Computed values

[ωB97M-V/C-PCM//B3LYP-D4 with no outer waters] the aqueous equilibrium [Mn(C6H4O2)(H2O)4] + C6H4O2²⁻ ⇌ [Mn(C6H4O2)2(H2O)]²⁻ + 3 H2O, ligand, in any protonation state: catecholate (remark: the same calculation in ωB97M-V/SMD missed its lab check): lg K for complex formation at 25 °C = 23.0